Computed values

gas-phase reaction Ru(C6H6)(cod) → Ru(cod) + C6H6, cod: 1,5-cyclooctadiene; r2SCAN-D4//PBE0-D3(BJ) (remark: not checked against measurements); ΔH_diss(298 K) of the bond 241.7 kJ/mol
gas-phase reaction BBr3(NHMe2) → BBr3 + HNMe2; CCSD(T)//PBE0-D3(BJ); ΔH_diss(298 K) of the bond 151.0 kJ/mol
the gas-phase reaction CI2 → CI + I; ωB97M-V//PBE0-D3(BJ); ΔH_diss(298 K) of the bond 184.0 kJ/mol; Gibbs free energy of reaction at 298 K and 1 bar 150 kJ/mol; Gibbs free energy of reaction at 500 K and 1 bar 126 kJ/mol; Gibbs free energy of reaction at 700 K and 1 bar 102 kJ/mol
gas-phase reaction BH2(NHtBu) → BH2 + NHtBu; CCSD(T)//PBE0-D3(BJ) (remark: not checked against measurements); ΔH_diss(298 K) of the bond 568.4 kJ/mol
the gas-phase reaction ReCl(CO)5 → Re(CO)5 + Cl; ωB97M(2)//PBE0-D3(BJ); ΔH_diss(298 K) of the bond 368.4 kJ/mol
gas-phase reaction Fe(CO)4(PEt3) → Fe(CO)4 + PEt3; CCSD(T)//PBE0-D3(BJ) (remark: a ground state's spin is unsure; a large T1 diagnostic); ΔH_diss(298 K) of the bond 253.7 kJ/mol
gas-phase reaction W(vtms)(CO)5 → W(CO)5 + SiMe3(vinyl), vtms: vinyltrimethylsilane; ωB97M(2)//PBE0-D3(BJ) (remark: this method missed its lab check); ΔH_diss(298 K) of the bond 161.5 kJ/mol
gas-phase reaction AlMe2(SiH3) → AlMe(SiH3) + Me; PBE0-D3(BJ) (remark: not checked against measurements); ΔH_diss(298 K) of the bond 324.0 kJ/mol; ΔS of reaction at T = 298 K and p = 1 bar 148 J/(mol K)
gas-phase reaction PMe2(OtBu) → PMe2 + OtBu; r2SCAN-D4//PBE0-D3(BJ) (remark: not checked against measurements); ΔH_diss(298 K) of the bond 328.5 kJ/mol
gas-phase reaction SbCl2(OSiMe3) → SbCl2 + OSiMe3; CCSD(T)//PBE0-D3(BJ) (remark: not checked against measurements); ΔH_diss(298 K) of the bond 382.7 kJ/mol
gas-phase reaction SiEt4 → SiEt3 + Et; CCSD(T)//PBE0-D3(BJ); ΔH_diss(298 K) of the bond 368.1 kJ/mol
gas-phase reaction Zr(tBu)Cl3 → ZrCl3 + tBu; r2SCAN-D4//PBE0-D3(BJ) (remark: not checked against measurements); ΔH_diss(298 K) of the bond 234.6 kJ/mol